First-principles data

Ga2TeSe in R3m / PET-OMAD-S+D3(BJ) (machine-learned potential) / compression modulus: 37 GPa
PtCu3 in Pm-3m / DFT (PBE) / V/N: 13.0 Å3/atom
CdHgSe2 in P3m1 / DFT (LDA) / V/N: 27.3 Å3/atom
HfGeSi2O8 in P3m1 / DFT (PBE) (remark: doubtful: it includes the strain energy of another functional's geometry) / ΔH_f: -2.46 eV atom⁻¹
TaNbVN3 in P3m1, +1.5% uniaxial strain along [0001] / DFT (r2SCAN) (remark: doubtful) / mean density of states in a window of roughly ±0.2 eV centred on E_F: 0.072 states/eV per atom
Pt3SSe5 in R3, +3% biaxial strain in the (0001) plane / PBE+D3(BJ) (remark: doubtful) / mean density of states in a window of roughly ±0.2 eV centred on E_F: 0.218 states/eV per atom
CrGaBr6, sheet / DFT (LDA) / largest single-site spin moment (m_max): 3.138 Bohr magnetons
W2Co2CuAl3 in Pmmm, at 8 GPa / DFT (PBE) / V/N: 12.9 Å3/atom
CdSnO2 in P4mm / MACE-MPA-0 (machine-learned potential) (remark: doubtful: it includes the strain energy of another functional's geometry) / ΔH_f: -1.11 eV atom⁻¹
Ti2NbCu3 in P3m1, at 15 GPa / rSCAN (remark: doubtful: the k-mesh, or the interpolation on it, may be too coarse) / mean density of states in a window of roughly ±0.2 eV centred on E_F: 0.904 states/eV per atom
In3GaTe4, sheet, on the lattice of In3GaSe4 / HSE06@PBE / calculated minimum direct band gap: 1.534 eV
ZrSi in Cmmm / DFT (PBE) / mean density of states in a window of roughly ±0.2 eV centred on E_F: 0.490 states/eV per atom